First-principles data

Formula & Symmetry & Functional & Result \\
\hline
LiAsTeO₆ & P312 & r²SCAN+rVV10 & density 5.15 g/cm³; energy above competing phases 2 meV/atom; cohesive energy 4.13 eV/atom \\
NaPrO₂ & I4₁/amd & r²SCAN+rVV10 & density 5.19 g/cm³; energy above competing phases -80 meV/atom \\
CoV₃O₉ & C2/c & r²SCAN+U & density 3.03 g/cm³; energy above competing phases 35 meV/atom \\
SnTa₄O₁₁ & P6₃22 & r2SCAN meta-GGA & density 8.08 g/cm³; energy above competing phases 17 meV/atom; cohesive energy 7.02 eV/atom \\
Mn₅Pt₅Sb₄ & I4̄ & r2SCAN meta-GGA & density 9.69 g/cm³; energy above competing phases 208 meV/atom; cohesive energy 4.33 eV/atom; states at Fermi level 0.41 per eV per atom \\
Ba₂PdGeSi₂ & Pmm2 & optB88-vdW & density 5.34 g/cm³; energy above competing phases 27 meV/atom; states at Fermi level 0.45 per eV per atom \\
HfSiTe₄ & Cmc2₁ & vdW-DF-cx & density 7.13 g/cm³; energy above competing phases -8 meV/atom \\
CaScIr & P4/nmm & r2SCAN meta-GGA & density 6.59 g/cm³; energy above competing phases 59 meV/atom; cohesive energy 5.10 eV/atom; states at Fermi level 0.33 per eV per atom \\